Calculated properties

Within HSE06, CuRhSnS4 (Imma, No. 74) is found to have a κL along the highest-κL direction (BTE, HSE06, 300 K) of 6.92 W/(m K).
Within HSE06, ZnBeSi2N4 (Pc, No. 7) (temperature: 300, grain: 20) is found to have a κL along the highest-κL direction (BTE, HSE06, 300 K) of 41.53 W/(m K), a mean phonon thermal conductivity κph at 300 K for isotopically pure material (Boltzmann transport, HSE06) of 38.92 W/(m K), a 4-phonon scattering normalised by total scattering for heat-transporting modes at 300 K (phonon Boltzmann equation, HSE06 hybrid DFT) of 1.7 %, a Λ50 at 300 K (phonon BTE, HSE06) of 262.8 nm, an a-axis lattice thermal conductivity at 300 K (BTE, HSE06) of 41.18 W/(m K) and a κL along b at 300 K (BTE, HSE06) of 37.08 W/(m K).
Within HSE06, Sr3Co(CN)3 (P6_3/m, No. 176) (temperature: 300) is found to have a κL along the highest-κL direction (BTE, HSE06, 300 K) of 2.67 W/(m K), a mean phonon thermal conductivity κph at 300 K for isotopically pure material (Boltzmann transport, HSE06) of 1.85 W/(m K), a 4-phonon scattering normalised by total scattering for heat-transporting modes at 300 K (phonon Boltzmann equation, HSE06 hybrid DFT) of 32.0 %, a Λ50 at 300 K (phonon BTE, HSE06) of 16.7 nm, an a-axis lattice thermal conductivity at 300 K (BTE, HSE06) of 1.44 W/(m K) and a κL along b at 300 K (BTE, HSE06) of 1.44 W/(m K).
Within HSE06, ZnBeO2 (Pna21) (temperature: 300) is found to have a κL along the highest-κL direction (BTE, HSE06, 300 K) of 23.92 W/(m K), a mean phonon thermal conductivity κph at 300 K for isotopically pure material (Boltzmann transport, HSE06) of 23.78 W/(m K), a 4-phonon scattering normalised by total scattering for heat-transporting modes at 300 K (phonon Boltzmann equation, HSE06 hybrid DFT) of 3.0 %, a Λ50 at 300 K (phonon BTE, HSE06) of 198.2 nm, an a-axis lattice thermal conductivity at 300 K (BTE, HSE06) of 20.35 W/(m K) and a κL along b at 300 K (BTE, HSE06) of 23.82 W/(m K).